Calculated properties

MnCr$_3$Pt$_{12}$ in Im-3m
functional: WC
near-Fermi-level density of states (DOS, window half-width ≈ 0.4 eV): 1.113 states/eV per atom
spin polarization near the Fermi level: 53.98 %
largest on-site spin moment: 3.755 Bohr magnetons

In$_8$Ge$_3$ in C2/m, +1.2% biaxial strain in the (001) plane
functional: DFT-PBEsol
remark: doubtful
near-Fermi-level density of states (DOS, window half-width ≈ 0.4 eV): 0.445 states/eV per atom
E$_{strain}$: 1.509 meV/atom

Ca$_2$NiO$_4$ in I4/mmm, no spin
functional: DFT-r2SCAN
near-Fermi-level density of states (DOS, window half-width ≈ 0.4 eV): 0.742 states/eV per atom
total energy relative to the FM-initialised calculation: 15.22 meV per Ni atom

PdHgIn$_4$ in Imma
functional: DFT-PBEsol
near-Fermi-level density of states (DOS, window half-width ≈ 0.4 eV): 0.353 states/eV per atom
relative energy E$_{rel}$ (reference: P4/mmm ordering): 2.089 meV/atom

AsS2 in Pa-3
functional: LDA (VWN)
near-Fermi-level density of states (DOS, window half-width ≈ 0.4 eV): 0.701 states/eV per atom

Pt$_7$NiGe$_4$ in C2/m
functional: optB88-vdW
near-Fermi-level density of states (DOS, window half-width ≈ 0.4 eV): 0.351 states/eV per atom

WRu$_6$Ti$_5$ in Cmmm, on the lattice of WRu6Al5
functional: DFT-HSE06
near-Fermi-level density of states (DOS, window half-width ≈ 0.4 eV): 0.318 states/eV per atom

Mo6Ni7 in R-3m, +1% uniaxial strain along [1-100]
functional: DFT-r2SCAN
near-Fermi-level density of states (DOS, window half-width ≈ 0.4 eV): 1.140 states/eV per atom
E$_{strain}$: 0.838 meV/atom
σ (uniaxial, tension positive): 2.179 GPa

ZrMn6GaSn5 in P-6m2
functional: optB88-vdW
near-Fermi-level density of states (DOS, window half-width ≈ 0.4 eV): 0.726 states/eV per atom
spin polarization near the Fermi level: -17.89 %
largest on-site spin moment: 2.439 Bohr magnetons

Pt3Ni2CuAl6 in Cmmm, -0.75% biaxial strain in the (001) plane
functional: DFT-r2SCAN
near-Fermi-level density of states (DOS, window half-width ≈ 0.4 eV): 0.342 states/eV per atom
E$_{strain}$: 0.459 meV/atom
⟨σ$_∥$⟩ (tension positive): -0.501 GPa

Os$_2$BC$_3$ in Fmm2
functional: DFT-PBEsol
near-Fermi-level density of states (DOS, window half-width ≈ 0.4 eV): 0.381 states/eV per atom
Hill shear modulus: 106.7 GPa
VRH-averaged elastic modulus E: 274.5 GPa
Poisson's ratio ν$_H$ in the Hill approximation: 0.286
polycrystalline longitudinal sound velocity: 5.377 km/s
transverse wave speed c$_T$ in a polycrystalline solid: 2.945 km/s

Pd$_3$Pt$_3$Si$_8$ in P2/m
functional: WC
near-Fermi-level density of states (DOS, window half-width ≈ 0.4 eV): 0.337 states/eV per atom